Crystal  Symmetry  System  Functional  Remark  Result
β-Si3N4  P63/m  Pt on Si's site, charge -4, Pt relaxed off the site  DFT-PBEsol  -  distance r(Pt–Si) to the nearest Si (counting atoms neighbouring Pt or its initial position) 2.28 Å; radial force constant for the shortest Pt–Si contact (counting Si atoms neighbouring Pt or its unrelaxed site) 11.3 eV/Å²; platinum–silicon separation (2nd closest Si atom neighbouring Pt or its initial position) 2.39 Å; longitudinal force constant between Pt and the 2nd nearest of the Si atoms neighboring it or its starting site 5.6 eV/Å²; distance r(Pt–N) to the 4th nearest N (counting atoms neighbouring Pt or its site before relaxation) 2.44 Å; radial force constant for the 4th shortest Pt–N contact (counting N atoms neighbouring Pt or its unrelaxed site) 0.4 eV/Å²
bare Cu(111)  -  (cyclopentadienyl)tris(dimethylamido)hafnium adsorbed on a full inhibitor layer of aniline (bound by aniline → C6H6N* + ½ H2; 5.4 per nm²), 1.48 nm² cell, gas at 10 Pa  transition-state theory on rev-vdW-DF2//r2SCAN+rVV10  not checked against measurements; with estimated vibrations  log₁₀ of the equilibrium fractional surface coverage of the undissociated molecule at 250 °C, reactions excluded -11.0
Rh(111) with 4.0 Br per nm² on its terrace  -  etch step *RhBr2 + *Br → RhBr3(g) (the Rh is an adatom, and takes Br from the terrace), 0.99 nm² cell  r2SCAN+rVV10  not checked against measurements; r2SCAN+rVV10's magnetism here may be an artefact; the open-shell product is less sure  ΔE$_{rxn}$ including desorption of the products 5.40 eV; desorption energy of the gas-phase product from its most stable adsorbed configuration found 5.53 eV
the gas-phase reaction GeH2 → Ge + H2  -  -  r2SCAN-D4//PBE0-D3(BJ)  not checked against measurements  reaction enthalpy at 298 K 124.2 kJ/mol
reaction Ru(cymene)(chd)* → Ru(cyclo[C(C(CH3)2)CHCHC(CH3)CHCH])(chd)* + H* on Ru(10-11)  -  chd: 1,3-cyclohexadiene, cymene: p-cymene  r2SCAN+rVV10//rev-vdW-DF2  the same calculation in rev-vdW-DF2 missed its lab check  reaction barrier measured from the adsorbed reactant 0.27 eV; E$_a$,app (from the gas-phase reactant) -2.23 eV
ZnInGaO$_4$ (indium gallium zinc oxide)  R3m, No. 160  Sb$_\text{Zn}$  r2SCAN with HSE06 band edges  a charge may not be stable; the host's gap may be too narrow  charge-state transition level (+1/+2) referenced to the VBM 2.21 eV; charge-state transition level (+1/+2) under the CBM 0.82 eV
zincite (zinc oxide)  -  nearest-neighbor Al$_\text{Zn}$–V$_\text{Zn}$ pair, charge 0, spin 1/2, about C1 symmetry, nucleus: Zn with 4 O at 1.93 to 2.00 Å, 2.0 Å from the atom with the most spin  PBEsol on HSE06 geometries  -  ⁶⁷Zn quadrupolar coupling constant C$_Q$ 13.1 MHz; spin density integrated over the atom's Voronoi cell 0.012 electrons
gaseous LaEtCl2  -  name: dichloro(ethyl)lanthanum  ωB97X-D3(BJ)  -  vibrational zero-point energy 1.753 eV
Au  Fm-3m  in shear on (111) along [11-2], other stresses relaxed  DFT-PBEsol  so low a stress is rough, and there may be a later peak  shear component of the Cauchy stress at an imposed shear strain of 1.4% 0.21 GPa; shear component of the Cauchy stress at an imposed shear strain of 3.5% 0.46 GPa; shear component of the Cauchy stress at an imposed shear strain of 7% 0.67 GPa; shear component of the Cauchy stress at an imposed shear strain of 8.8% 0.72 GPa; shear component of the Cauchy stress at an imposed shear strain of 10.5% 0.72 GPa; shear component of the Cauchy stress at an imposed shear strain of 12.2% 0.70 GPa
transition state of the gas-phase protolysis MoH2Cp2 + HCOOH → MoH2(HCOO)Cp + CpH  -  reaction in the triplet state  ωB97X-D3(BJ)  -  magnitude of ν$_{imag}$ 1446 cm-1; net Hirshfeld charge on the first reactant moiety 0.07 e; net spin population (α − β) on the first reactant moiety 1.89
cubic yttrium oxide  -  O$_\text{i}$, in the q = 0 charge state  DFT-r2SCAN  such values missed their lab check, which had only other elements  initial-state Y 3d ΔBE referenced to the defect-free host (1 atom, distance to defect center 2.2 Å, algebraic minimum over 2 nonequivalent sites at that distance) -0.20 eV; initial-state Y 3d core-level binding energy shift relative to the pristine crystal for an atom 2.2 Å from the defect center (higher value of 2 inequivalent site types at that distance) -0.02 eV; Y 3d XPS binding energy shift from the pristine host (initial-state approximation, one atom 2.4 Å away from the defect center) 0.21 eV; ΔE$_B$(Y 3d) relative to the perfect crystal (initial state, mean of 2 atoms 3.5 Å from the defect centre) 0.05 eV; Y 3d XPS binding energy shift from the pristine host (initial-state approximation, one atom 3.7 Å away from the defect center) 0.02 eV; Y 3d XPS binding energy shift from the pristine host (initial-state approximation, one atom 4.8 Å away from the defect center) -0.12 eV
EtSH adsorbed on hydroxylated monoclinic ZrO2(-111), with 4.5 bridging OH per nm²  -  coverage 0.75 per nm², reacted: split into C2H5S (on Zr) and H (on O), 1 S-H bond opened  RPBE-D3//r2SCAN+rVV10  not checked against measurements; other products may be lower  adsorption energy with surface reaction, referenced to the gas-phase molecule (exothermic negative) -1.23 eV
aqueous [In(CH$_3$N$_5$)(OH)$_2$(H$_2$O)$_3$]⁺ ion  -  distorted octahedral, singlet, ligand bound by 1 ring N, protonated at ring N; ligand, in any protonation state: 5-aminotetrazolate  B3LYP-D4/C-PCM with no outer waters  -  bond length r(O-H) at the H bearing the most positive charge 0.973 Å; zero point energy E$_{ZP}$ 430.6 kJ/mol; coordination number of In 6
a-In–Ga–Zn–O with cation ratio In:Ga:Zn = 2:2:1  -  O atom (bonded to 1 In and 2 Ga; 2.40 Å from the defect) at interstitial H (charge +1; as a hydroxyl; nearest metals Ga at 2.4 Å, In at 2.5 Å, Ga at 2.5 Å, Zn at 2.6 Å and Ga at 2.9 Å)  LAK on r2SCAN geometries  such values missed their lab check; a learned potential made the glass  nuclear quadrupole coupling constant C_Q of ¹⁷O 4.30 MHz
polar orthorhombic (Pca21) ZrO2 with Ta on 12.5% of the cation sites and compensating vacancies on 3.12% of the cation sites  -  stress-free, one quasi-random Zr27Ta4O64 cell  DFT-HSE06  -  mean static relative permittivity at constant strain 27.0; static dielectric tensor component ε$_{11}$ at fixed strain, with 1 along the long axis a 21.9; constant-strain static dielectric constant, b-axis component 28.7; static dielectric tensor component ε$_{33}$ at fixed strain, with 3 along the polar axis c 30.3
the gas-phase reaction CoCp2 + Si(NH2)4 → Co(NHSi(NH2)3)Cp + CpH  -  second reactant: a molecular model of an amino group; surface modeled: silicon nitride  PBE0-D3(BJ)//ωB97X-D3(BJ)  not checked against measurements; the new group bends back onto the metal, which a surface may not allow; a ground state's spin is unsure  enthalpy of reaction at 298 K 71.3 kJ/mol
gas-phase dissociation WCp(CO)2(NO)⁻ → WCp(CO)2⁻ + NO  -  -  ωB97M-V//ωB97X-D3(BJ)  not checked against measurements; a ground state's spin is unsure  dissociation energy at 0 K 3.02 eV
gas-phase reaction BMe3 + NH3 → BMe2(NH2) + CH4  -  -  transition-state theory on ωB97M-V//PBE0-D3(BJ)  not checked against measurements; the barrier from the reactants' complex may be much higher  log10 of the reaction frequency per molecule (s⁻¹) in 100 Pa of co-reactant at 200 °C -9.1; log10 of the reaction frequency per molecule (s⁻¹) in 100 Pa of co-reactant at 300 °C -7.1; log10 of the reaction frequency per molecule (s⁻¹) in 100 Pa of co-reactant at 400 °C -5.7
rutile TiO$_2$  -  (101) film strained 50% of the way to the lattice of MoO2, space group P1, the ideal rutile cell's axes  DFT (LDA)  the same calculation in r2SCAN+rVV10 missed its lab check; its symmetry isn't settled; r2SCAN+rVV10 missed a lab check of how strain shifts anatase's soft mode; undoped rutile TiO2 comes out much too soft  frequency of the a-polarised soft phonon 79 cm-1; wavenumber of the soft transverse optical phonon polarised along b 80 cm-1; soft-mode frequency (E ∥ c) 79 cm-1; fraction of the a-axis ionic permittivity due to the soft mode 0.52; relative weight of the soft mode in the phonon part of the permittivity (E ∥ b) 0.37; soft-mode fraction of the ionic dielectric tensor component ε$_{ion}$,cc 0.86
formation of SiCH3* and an adsorbed bromine atom from SiBrCH3* on silicon-terminated C49-type TiSi2(021) (Miller indices for a < c < b)  -  -  rev-vdW-DF2  not checked against measurements  ΔE of reaction with adsorbates at infinite separation -0.72 eV
pseudomorphic Re on single-layer WS$_2$  -  -  r2SCAN+rVV10  -  biaxial misfit strain relative to the film's own hcp (0001) plane (tensile positive) 15.2 %
PtGa  P213  r2SCAN structure  HSE06 + Boltzmann transport with a constant mean free path  the same calculation in r2SCAN missed its lab check  apparent carrier concentration from the magnitude of the mean Hall coefficient at 295 K 0.474 ×10²² cm⁻³; μ$_H$(295 K) per nm of mean free path 4.92 cm²/Vs
O vacancy in the vicinity of the a-InGaZnO$_4$/a-SiO$_2$ interface (model no. 2)  -  at a depth of 5.7 Å in amorphous SiO$_2$ from interface 1  DFT-r2SCAN  one site in one model; the same calculation in HSE06 missed its lab check  defect level (+2/0) above E$_V$ of a-InGaZnO$_4$ 0.78 eV
alpha-Ga2O3  R-3c  interstitial H, with the pure elements as reservoirs  r2SCAN with HSE06 band edges  not checked against measurements  formation energy (E$_F$ = E$_g$/2) -0.21 eV; preferred defect charge q with the electron chemical potential at mid-gap 1 e